When a neutral Cl vacancy in TlCdSbCl6 (space group P312) (27-atom cell) is calculated with r2SCAN, the net spin magnetization integrated over the cell is 0.999 μB and the highest spin moment of any atom is 0.369 μB.
We ran rev-vdW-DF2 on Ta substituting for Ru in Ru2Al3 (space group I4/mmm) (1 in 10) (remark: doubtful: it includes the strain energy of another functional's geometry) and found that its substitution energy E_sub is 1.71 eV.
We ran r2SCAN on the Cl(F) defect (site 2 of 6) in Ag3F12Sb (space group P-1) (substitution level 1/24) and found that its substitution energy E_sub is 1.11 eV.
We ran HSE06 on Nb substituting for Ti in B2 TiRu (space group Pm-3m) (1 in 16) and found that its density of states within about 0.4 eV of the Fermi energy is 0.193 states/eV per atom.
When a MgTe3Zn2(010) slab (space group Cc) (film thickness 6.6 Å) is calculated with LDA, the CBM depth below vacuum is 3.56 eV.
We ran PBEsol on Ta4Co7IrAl4 (space group Immm) (close pair) and found that its density of states within about 0.4 eV of the Fermi energy is 0.632 states/eV per atom, its electron spin polarization in an energy window around E_F is -14.75 %, its net spin magnetization integrated over the cell is 13.63 μB and its highest spin moment of any atom is 1.090 μB.
When Ge3O8Zr (space group P2) is calculated with PBEsol, the E_f is -2.12 eV atom⁻¹.
We ran r2SCAN on ordered Mg0.4Cd0.4Hg0.2Se0.2Te0.8 (space group C2) and found that its B_0 is 41 GPa.
We ran r2SCAN+rVV10+SOC on the neutral C(i) defect in Al9Co2Y3 (space group Immm) (28-atom cell, chemical potentials of the pure elements) and found that its E_f is 0.16 eV.
When the Nb(Hf) defect in AuCu4Hf (space group F-43m) (substitution level 1/4) is calculated with SCAN+rVV10, the density of states within about 0.4 eV of the Fermi energy is 0.420 states/eV per atom.
We ran r2SCAN+SOC on the neutral V(Te) defect (site 3 of 4) in BeTe2Zn (space group Cm) (32-atom cell, chemical potentials of the pure elements) (remark: doubtful: it includes the strain energy of another functional's geometry) and found that its E_f is 3.32 eV.
When the neutral V(Sn) defect (site 2 of 3) in SSe9Sn3Ti2 (space group P1) (30-atom cell, chemical potentials of the pure elements) is calculated with PET-MAD-S 1.6 (machine-learned potential) (remark: doubtful: it includes the strain energy of another functional's geometry), the E_f is 3.68 eV.
Measurements on Na2O2 (P-62m) find a formation enthalpy of -504.6 kJ/mol, or -1.307 eV/atom (298 K). When NaO (space group P63/mmc) is calculated with PBEsol, the E_f is -1.07 eV atom⁻¹.
When a Ge4Pd2Pt(11-20) slab (space group R-3m) (film thickness 9.8 Å) is calculated with PBEsol, the surface formation energy is 1.07 J m-2.
When the neutral H(i) defect in AuBa3 (space group Cmcm) (in the gold-rich limit, using a cell of 24 atoms) is calculated with HSE06 (remark: doubtful: it includes the strain energy of another functional's geometry), the E_f is -0.70 eV.
When the In(Si) defect in Au2Si (space group Fm-3m) (substitution level 1/16) is calculated with r2SCAN, the a-axis length is 6.019 angstrom, the average bond length at the dopant site (8 nearest neighbors) is 2.847 angstrom and the ΔV_atom/V_atom is 1.538 %.
When the La(Ca) defect in As4CaHfY2 (space group P2/m) (substitution level 1/4) is calculated with PBEsol, the substitution energy E_sub is -0.64 eV.
We ran PBEsol on CV3 (space group Cmcm) and found that its density of states within about 0.4 eV of the Fermi energy is 0.576 states/eV per atom.
When the Pt(Co) defect (site 4 of 4) in Co8Nb2TaTi (space group P3m1) (substitution level 1/24) is calculated with r2SCAN+rVV10 (remark: doubtful), the density of states within about 0.4 eV of the Fermi energy is 1.190 states/eV per atom, the electron spin polarization in an energy window around E_F is -19.19 %, the net spin magnetization integrated over the cell is 35.37 μB and the highest spin moment of any atom is 1.796 μB.
When the (010) surface of HNiOCl (space group R3m) (4.9 Å film) is calculated with HISS, the CBM depth below vacuum is 3.39 eV.
We ran PBEsol on the In(Si) defect in K2P2Si (space group Ibam) (substitution level 1/6) and found that its substitution energy E_sub is 1.32 eV.
When a sheet of AcFI2 is calculated with r2SCAN, the valence band maximum below the vacuum level is 7.00 eV.
When Ag3Hf3HgMg2Ti3 (space group Cmm2) is calculated with HISS+SOC, the theoretical bandgap energy is 0.00 eV.
When the Sb(As) defect (8-fold site) in As3Ca6O2 (space group Fmmm) (substitution level 1/9) is calculated with GAM, the density of states within about 0.4 eV of the Fermi energy is 0.535 states/eV per atom.
We ran r2SCAN on a B19 MoRh(001) slab (film thickness 19.1 Å) and found that its density of states within about 0.2 eV of the Fermi energy is 0.825 states/eV per atom.
We ran HSE06 on a neutral Ti vacancy (site 2 of 6) in Ti6PtNiSi8 (space group Pm) (32-atom cell, from the pure elements) (remark: doubtful: it includes the strain energy of another functional's geometry) and found that its E_f is 2.87 eV.
We ran LDA on a sheet of ordered Hf0.25Zr0.75S2 (space group R-3m) (1L) and found that its CBM depth below vacuum is 5.49 eV.
We ran SG4 on Pd2O3 (space group Cmmm) and found that its density of states within about 0.4 eV of the Fermi energy is 0.364 states/eV per atom.
We ran r2SCAN on S4SnZr (space group P21) and found that its E_f is -1.02 eV atom⁻¹.
When an ordered In0.8Ga0.2P(100) slab (space group I-4) (film thickness 9.1 Å) is calculated with HSE06, the average nearest-neighbour interatomic distance is 2.469 angstrom, the slab thickness d between the centres of the outermost atoms is 8.867 angstrom and the min. internuclear distance is 2.273 angstrom.
When F substituting for O (3-fold site) in NiZnGeO4 (space group Cmcm) (12.5% F) is calculated with optB88-vdW (remark: not the ground state; doubtful: the moment doesn't fit the electron count, so bands are partly filled on this k-mesh), the theoretical largest spacing between adjacent energy levels near the Fermi level is 0.624 eV and the theoretical gap between the highest occupied and lowest unoccupied levels is 0.000 eV.
We ran HSE06 on Ga2SnTi5 (space group Fmmm) and found that its density of states within about 0.4 eV of the Fermi energy is 0.689 states/eV per atom.